{"compound": "ordered Ba₀.₇₅Sr₀.₂₅", "space_group": "Cmmm, No. 65", "method": "r2SCAN meta-GGA", "softest optical mode frequency at q = 0 (negative if unstable) [cm-1]": 19.68, "total EPC strength λ": 0.228, "mean free path of electrons at 300 K [nm]": 11.86}
{"compound": "LaYCo", "space_group": "Immm, No. 71", "method": "HSE06 hybrid DFT", "softest optical mode frequency at q = 0 (negative if unstable) [cm-1]": 53.59}